Simulation summary

With r²SCAN, we obtain for LiCdPO4 [Pna21] (remark: signs depend on the cell's orientation) a piezo constant e15 of -0.02 C/m², a piezo constant e24 of -0.17 C/m², a piezo constant e31 of -0.11 C/m², a piezo constant e32 of -0.98 C/m² and a piezo constant e33 of -0.30 C/m².

With r²SCAN, we obtain for Ag$_3$Cu$_3$P$_2$S$_8$ [P1] (remark: signs depend on the cell's orientation) a piezo constant e11 of 0.34 C/m², a piezo constant e12 of -0.15 C/m², a piezo constant e13 of -0.18 C/m², a piezo constant e14 of 0.01 C/m², a piezo constant e15 of -0.01 C/m² and a piezo constant e16 of -0.01 C/m².

With r²SCAN, we obtain for Au$_3$P$_{11}$ [Cm] (remark: signs depend on the cell's orientation) a piezo constant e11 of -0.14 C/m², a piezo constant e12 of 0.08 C/m², a piezo constant e13 of 0.00 C/m², a piezo constant e15 of 0.16 C/m², a piezo constant e24 of -0.01 C/m² and a piezo constant e26 of 0.00 C/m².

Calculations on wurtzite LaN with r²SCAN (remark: signs depend on the cell's orientation) yield a piezo constant e15 of -0.12 C/m², a piezo constant e31 of -0.15 C/m² and a piezo constant e33 of 1.99 C/m².

Calculations on Na$_2$O$_4$SiZn [Pc] with r²SCAN (remark: signs depend on the cell's orientation) yield a piezo constant e31 of 0.05 C/m², a piezo constant e32 of -0.01 C/m², a piezo constant e33 of -0.01 C/m² and a piezo constant e35 of 0.33 C/m².

With r²SCAN+rVV10 and r²SCAN, we obtain for Ag$_2$HgSe$_2$SiTe$_2$ [C2] (remark: signs depend on the cell's orientation) a piezo constant e14 of -0.02 C/m², a piezo constant e16 of 0.19 C/m², a piezo constant e21 of -0.16 C/m², a piezo constant e22 of -0.21 C/m², a piezo constant e23 of -0.39 C/m² and a piezo constant e25 of -0.35 C/m².

Calculations on ordered Ba$_{0.5}$Sr$_{0.5}$ZnF$_4$ [I$\bar{4}$] with r²SCAN (remark: signs depend on the cell's orientation) yield a piezo constant e14 of -0.24 C/m², a piezo constant e15 of -0.23 C/m², a piezo constant e31 of -0.02 C/m² and a piezo constant e36 of 0.04 C/m².

Calculations on CCdFKO$_3$ [P$\bar{6}$c2] with r²SCAN (remark: signs depend on the cell's orientation) yield a piezo constant e22 of -0.15 C/m².

Calculations on ordered CdTe$_{0.25}$Se$_{0.75}$ [R3m] with r²SCAN+rVV10 and r²SCAN (remark: signs depend on the cell's orientation) yield a piezo constant e15 of -0.10 C/m², a piezo constant e22 of 0.14 C/m², a piezo constant e31 of -0.08 C/m² and a piezo constant e33 of 0.24 C/m².

With r²SCAN, we obtain for wurtz-stannite Cu$_2$HgS$_4$Si (remark: signs depend on the cell's orientation) a piezo constant e15 of 0.35 C/m², a piezo constant e24 of 0.13 C/m², a piezo constant e31 of 0.20 C/m², a piezo constant e32 of 0.30 C/m² and a piezo constant e33 of -0.44 C/m².

With r²SCAN, we obtain for B$_2$Ca$_2$O$_5$ [P2$_1$2$_1$2$_1$] (remark: signs depend on the cell's orientation) a piezo constant e14 of -0.03 C/m², a piezo constant e25 of 0.16 C/m² and a piezo constant e36 of 0.05 C/m².

Calculations on AgInSeTe [I2$_1$2$_1$2$_1$] with r²SCAN+rVV10 and r²SCAN (remark: signs depend on the cell's orientation) yield a piezo constant e14 of 0.18 C/m², a piezo constant e25 of 0.21 C/m² and a piezo constant e36 of 0.11 C/m².